Computed values

crystal  symmetry  case  method  remark  result
Sr2TlInBrCl5  P1  -  r2SCAN meta-GGA  -  avg. distance from Cl to its 4 NNs 3.068 Å
rhombohedral InGa4PAs4  R3m  under an applied pressure of 1 GPa  TASK  -  calculated minimum direct energy gap 1.149 eV
MgTiF6  Fm-3m  -  DFT (PBEsol)  -  volume per atom 14.2 Å³ per atom
tetragonal FePt2Zn  P4/mmm  -  r2SCAN meta-GGA  -  softest optical mode frequency at q = 0 (negative if unstable) 77.56 cm^-1
orthorhombic KLiO  Cmce  [100], [010] shear strain component = +2.25%  DFT (PBEsol)  -  static k value 10.5
Heusler GdPd2In  -  +2% biaxial strain in (001), no Poisson relaxation  DFT (PBEsol)  -  mean nearest-neighbour distance 2.953 Å; distance from indium to the closest atom in its first coordination shell 2.953 Å; maximum distance from In to its first-shell neighbors 2.953 Å
Ta4Mo3  I4/mmm  -  EAM (force field)  -  second-order elastic constant C44 96.15 GPa; isotropic Poisson ratio (VRH) 0.327; aggregate compressional wave velocity VP 4.775 km s⁻¹; transverse elastic wave velocity in the polycrystal 2.423 km s⁻¹; θD from the mean sound velocity 315.0 K
tetragonal CsF2  I4/mmm  -  PET-OMAD-S (machine-learned potential)  -  softest optical mode frequency at q = 0 (negative if unstable) 115.9 cm^-1
monoclinic Sb6S3Se2Te4  Cm  under an applied pressure of 4.5 GPa  r2SCAN+D3(BJ)  -  volume per atom 26.2 Å³ per atom
orthorhombic MoWGe4  Cmmm  under an applied pressure of 3 GPa  HSE06 hybrid DFT  -  volume per atom 14.7 Å³ per atom
rhombohedral RbInO2  R-3m  +3% [0001] uniaxial strain  r2SCAN+rVV10  -  strain energy per atom 6.644 meV per atom; uniaxial tensile stress (negative in compression) 4.815 GPa
orthorhombic Au3SF2  Immm  uniaxial [100] strain of +2.4%, laterally clamped  r2SCAN+D3(BJ)  -  density of electronic states g(E) within roughly 0.2 eV on either side of the Fermi level 0.222 states/eV per atom; strain energy per atom 3.440 meV per atom; uniaxial tensile stress (negative in compression) 2.767 GPa
NbHfC  P3m1  -  r2SCAN meta-GGA  -  density of electronic states g(E) within roughly 0.2 eV on either side of the Fermi level 0.925 states/eV per atom; mean carrier speed at the Fermi energy 2.995 10⁵ m/s; orientationally averaged unscreened plasma frequency 4.419 eV; basal-plane Drude plasma energy ħω_p 4.477 eV; unscreened plasma frequency along c 4.301 eV; bulk resistivity × MFP, directional mean 8.821 10⁻¹⁶ Ω m²
tetragonal NaCa2SbO  P4/mmm  -  HSE06 hybrid DFT  -  enthalpy of formation -1.72 eV atom⁻¹
Cd5HgSe2Te4  C2  -  Stillinger-Weber (force field)  -  compression modulus 46 GPa
Al2Ga2SbAs3  Pmm2  -  DFT (PBEsol)  -  volume per atom 24.2 Å³ per atom
HfZr2Ru3  P4/mmm  -  DFT-LDA  doubtful: it includes the strain energy of another functional's geometry  enthalpy of formation -0.66 eV atom⁻¹
trigonal In3GaAl2N6  P3m1  -  PET-OMAD-S (machine-learned potential)  without LO-TO splitting  highest optical phonon frequency at Γ 765 cm^-1
hexagonal Ti4C2GeAl  P-6m2  -  r2SCAN meta-GGA  -  enthalpy of formation -0.88 eV atom⁻¹
cubic ScAu5  F-43m  -  DFT (PBEsol)  -  density of electronic states g(E) within roughly 0.2 eV on either side of the Fermi level 0.549 states/eV per atom; G_Hill 38.98 GPa; Hill Young's modulus EH 107.6 GPa; second-order elastic constant C11 189.2 GPa; second-order elastic constant C12 130.5 GPa; second-order elastic constant C44 47.14 GPa
ScInN2  P-4m2  +1.5% uniaxial strain along [001]  PBEsol on HSE06 bands+SOC  -  one-third of the trace of the electron mobility tensor at room temperature 667.5 cm2/V·s; μe along the stress axis at room temperature 547.2 cm2/V·s; average electron mobility perpendicular to the stress at room temperature 727.7 cm2/V·s; directionally averaged hole mobility at room temperature 44.23 cm2/V·s; 300 K mobility of holes in the loading direction 53.16 cm2/V·s; 300 K mobility of holes averaged over directions perpendicular to the stress 39.77 cm2/V·s
CsRbBr2F2  I4mm  at 1 GPa  B3LYP+SOC  -  calculated bandgap 3.83 eV
tetragonal SnSi6C  P-42m  biaxially strained by +1.2% in the (001) plane  GFN1-xTB (tight binding)  -  volume per atom 19.9 Å³ per atom
tetragonal Na2Mg2SbP  P4/nmm  2/2 SL  DFT (PBEsol)  -  compression modulus 34 GPa
trigonal Ba3STe2  P-3m1  -  PET-OMAD-S (machine-learned potential)  without LO-TO splitting  highest optical phonon frequency at Γ 180 cm^-1
orthorhombic InAl3P2SbAs  Amm2  under an applied pressure of 4.5 GPa  HSE06 hybrid DFT  -  calculated bandgap 0.42 eV
orthorhombic Y2CuGe  Amm2  -  HSE06 hybrid DFT  -  volume per atom 22.8 Å³ per atom
hexagonal Mg2RuSn  P63/mmc  lattice fixed to that of Mg2RuGa  HSE06 hybrid DFT  -  density of electronic states g(E) within roughly 0.2 eV on either side of the Fermi level 0.481 states/eV per atom
In3AlP2As2  P3m1  -4.5% uniaxial strain along [1-100], other dimensions held  r2SCAN meta-GGA  -  softest optical mode frequency at q = 0 (negative if unstable) 35.24 cm^-1
rhombohedral CdB2PbO6  R-3  biaxially strained by -1.2% in the (10-10) plane  r2SCAN meta-GGA  -  volume per atom 11.2 Å³ per atom
orthorhombic VSi2  Cmcm  -  HSEsol  without LO-TO splitting  highest optical phonon frequency at Γ 487 cm^-1
orthorhombic TaNb4Mo  Cmmm  -  DFT (PBEsol)  -  volume per atom 17.1 Å³ per atom